Simulation summary

We ran DFT-PBEsol on AgZn2GaS4 (Aem2) and found that its energy relative to the I-42m ordering is 21.00 meV/atom.

We ran DFT-PBEsol on CdPbRb2Te4 (P4/nbm, tetragonal) and found that its energy relative to the I-42m ordering is 3.001 meV/atom.

When AgIn2NaTe4 (Amm2, orthorhombic) is calculated with PET-OMAD-S (machine-learned potential), the energy relative to the I-42m ordering is 5.304 meV/atom.

We ran DFT (LDA) on Cu2InAlSe4 (Aem2) (remark: doubtful: it includes the strain energy of another functional's geometry) and found that its energy relative to the I-42m ordering is 31.16 meV/atom.